Simulation summary

| Formula | Case | Theory | Remark | Result |
|---|---|---|---|---|
| 4H-carborundum | P atom occupying a C lattice site neighboring a missing C atom, 4H polytype, charge +1, on the C site with 4 Si at 1.89 Å and the C site with 4 Si at 1.88 to 1.90 Å | r²SCAN | such values missed their lab check | initial-state C 1s core-level binding-energy shift relative to the perfect crystal, averaged over 2 atoms 2.7 Å from the defect center 0.33 eV; initial-state C 1s core-level binding-energy shift relative to the perfect crystal, averaged over 2 atoms 2.8 Å from the defect center 0.46 eV; initial-state C 1s core-level binding-energy shift relative to the perfect crystal, averaged over 2 atoms 3.3 Å from the defect center 0.82 eV; initial-state chemical shift of the carbon 1s binding energy for one atom 4.0 Å from the centre of the defect, referenced to the perfect lattice 0.31 eV; initial-state chemical shift of the carbon 1s binding energy for one atom 4.4 Å from the centre of the defect, referenced to the perfect lattice 0.74 eV; initial-state C 1s core-level binding-energy shift relative to the perfect crystal, averaged over 2 atoms 4.6 Å from the defect center 0.52 eV |
| diamond (carbon) | O on a lattice site, charge -2 | r²SCAN | such values missed their lab check | initial-state C 1s core-level binding energy shift relative to the pristine crystal, averaged over 2 atoms at 2.6 Å from the defect center (higher value of 2 inequivalent site types at that distance) -1.16 eV; initial-state chemical shift of the carbon 1s binding energy for one atom 2.8 Å from the centre of the defect, referenced to the perfect lattice -1.31 eV; initial-state C 1s core-level binding-energy shift relative to the perfect crystal, averaged over 4 atoms 2.9 Å from the defect center -2.12 eV |